dissociation of adsorbed SiHCl₃ into SiHCl₂* and Cl* on Si-terminated TaSi₂(101̄2) bearing 7.9 CH₃ per nm², lateral cell area: 1.53 nm² / r2SCAN+rVV10//rev-vdW-DF2 (remark: the same calculation in rev-vdW-DF2 missed its lab check on clean surfaces' barriers; the surface itself rearranges; the layer rearranges into a higher form than its reference, and a lower one may exist; an adsorbed state may be short-lived; the layer has a lower arrangement that the search missed; the barrier may be too high, as the path starts above the reactants' lowest state; the barrier may be too low, as DFT didn't follow the whole path) / Ea,rev (from separately adsorbed products): 2.44 eV
the reaction SiH3Cl* → SiH3* + Cl* on Co/Si-terminated CoSi(100) precovered with 3.4 CO per nm², 1.17 nm² cell / rev-vdW-DF2 (remark: this method missed its lab check on clean surfaces' barriers; the barrier may be too high, as the path starts above the reactants' lowest state) / Ea,rev (from separately adsorbed products): 0.62 eV / energy of the activated complex relative to the reactant in the gas phase: -1.19 eV
reaction SiCl* + H* → HCl* + Si* on Ni-terminated δ-Ni2Si(100) (axes b < a < c) precovered with 15.3 Si per nm², lateral cell area: 1.05 nm² / r2SCAN+rVV10//rev-vdW-DF2 (remark: the same calculation in rev-vdW-DF2 missed its lab check on clean surfaces' barriers; the barrier may be too high, as the path starts above the reactants' lowest state) / Ea,rev (from separately adsorbed products): 0.78 eV
HF(ads) → F(ads) + H(ads) on Rh(111) with 11.9 F atoms per nm² preadsorbed, lateral cell area: 1.01 nm² / RPBE//rev-vdW-DF2 (remark: the barrier may be too high, as the path starts above the reactants' lowest state; a lower path, on which other bonds change too, may exist; only an estimate, as no saddle converged) / Ea,rev (from separately adsorbed products): 0.16 eV / energy of the activated complex relative to the reactant in the gas phase: 2.80 eV
the reaction SiHCl3* → SiHCl2* + Cl* on Si-terminated tetragonal WSi2(112) precovered with 4.8 CH3 per nm², 1.24 nm² cell / RPBE//rev-vdW-DF2 (remark: the surface itself rearranges; the layer rearranges into a higher form than its reference, and a lower one may exist; the barrier may be too high, as the path starts above the reactants' lowest state) / Ea,rev (from separately adsorbed products): 0.89 eV
surface reaction O₂(a) → 2 O(a) on ruthenium (101̄5) precovered with 1.2 dmbd molecules per square nanometre, 1.69 nm² cell, dmbd: 2,3-dimethylbutadiene / rev-vdW-DF2 (remark: this method missed its lab check on clean surfaces' barriers) / Ea,rev (from separately adsorbed products): 3.69 eV
surface reaction Si₃H₈* → SiH₃SiH₂* + SiH₃* over Si-terminated tetragonal MoSi₂(112) pre-covered by 8.1 Cl atoms per square nanometre, lateral cell area: 1.24 nm² / r2SCAN+rVV10//rev-vdW-DF2 (remark: the same calculation in rev-vdW-DF2 missed its lab check on clean surfaces' barriers; the surface itself rearranges; the layer rearranges into a higher form than its reference, and a lower one may exist; the layer has a lower arrangement that the search missed; may include a further rebuilding of the surface; DFT didn't follow the whole path) / Ea,rev (from separately adsorbed products): 2.08 eV
dissociation of AlH(CH₃)₂* into AlH(CH₃)* and CH₃* on the Al-terminated Al₃Ti(110) slab precovered by CH₃CH(CH₃)O at 3.6 per nm², lateral cell area: 1.4 nm² / r2SCAN+rVV10//rev-vdW-DF2 (remark: the same calculation in rev-vdW-DF2 missed its lab check on clean surfaces' barriers; the layer rearranges into a higher form than its reference, and a lower one may exist; only an estimate, as no saddle converged) / Ea,rev (from separately adsorbed products): 0.69 eV / energy of the activated complex relative to the reactant in the gas phase: -1.17 eV